Computed values

We ran r²SCAN on trigonal Cs1 Cu2 P2 Y1 in P-3m1 and found that its volume per atom is 21.9 Å^3/atom. When orthorhombic B4 Sc1 Y1 in Immm is calculated with r²SCAN, the volume per atom is 11.2 Å^3/atom.